r2SCAN predicts that Ba7Zr(BO3)6 (space group R-3) has a static dielectric constant ε0 of 12.4.

r2SCAN gives zincblende Ge0.5Si0.5 a largest longitudinal component of the piezoelectric stress tensor in any direction of 0.04 C/m2, a maximum longitudinal piezoelectric strain coefficient of 0.3 pC/N, a maximum shear piezoelectric coefficient d of 0.5 pC/N, an absolute value of the hydrostatic piezoelectric charge coefficient of 0.0 pC/N, a maximum g33 over all directions of 2.4 mV m/N and a maximum thickness-mode electromechanical coupling coefficient k_t² of 0.0 %.

r2SCAN+SOC gives electrons in ZnIn3AsTe4 (space group P1) a maximum power factor divided by relaxation time at room temperature with a Seebeck coefficient magnitude of at least 100 μV/K of 1.2 ×10¹⁰ W/(m K² s) and a maximum power factor divided by relaxation time at 600 K with a Seebeck coefficient magnitude of at least 100 μV/K of 22 ×10¹⁰ W/(m K² s).

r2SCAN predicts that tetragonal PtCaSi3 (space group No. 107) has a square root of the per-axis mean-square displacement (MSD) of Ca at 0 K of 0.052 Å, a square root of the per-axis mean-square displacement (MSD) of Pt at 0 K of 0.030 Å and a square root of the per-axis mean-square displacement (MSD) of Si at 0 K of 0.052 Å.

r2SCAN predicts that rhombohedral YbTlS2 (space group No. 166) has a vibrational contribution to the free energy at 50 K of 24 meV atom⁻¹, a vibrational contribution to the free energy at 100 K of 17 meV atom⁻¹, a vibrational contribution to the free energy at 200 K of -10 meV atom⁻¹, a vibrational contribution to the free energy at 298 K of -48 meV atom⁻¹, a vibrational contribution to the free energy at 600 K of -208 meV atom⁻¹ and a vibrational contribution to the free energy at 1000 K of -479 meV atom⁻¹.

r2SCAN+SOC predicts that p-type conduction in monoclinic BiSiF7 (space group No. 4) has a thermopower S with 1e+18 carriers/cm³ at 900 K of 752 uV/K, a thermopower S with 1e+19 carriers/cm³ at 900 K of 554 uV/K, a thermopower S with 1e+20 carriers/cm³ at 900 K of 355 uV/K and a thermopower S with 1e+21 carriers/cm³ at 900 K of 158 uV/K.

r2SCAN and r2SCAN+rVV10 predicts that monoclinic CuH10C10P2O2I (space group No. 5) (remark: signs depend on the cell's orientation) has a 32 component of the linear electro-optic tensor r of 1.52 pm/V, a 61 component of the linear electro-optic tensor r of 1.08 pm/V, a 12 component of the linear electro-optic tensor r of 0.82 pm/V, a 22 component of the linear electro-optic tensor r of -0.68 pm/V, a 41 component of the linear electro-optic tensor r of -0.55 pm/V and a 63 component of the linear electro-optic tensor r of -0.52 pm/V.

r2SCAN predicts that the Cs 3d core level of Cs4SnO4 (space group P21/c) (reference: caesium, in space group 229) has a binding energy EB (E_VBM = 0) of 723.83 eV, a core-level binding energy shift of -2.77 eV, an initial-state shift of -3.93 eV and a core-hole screening contribution to the binding energy shift of 1.16 eV.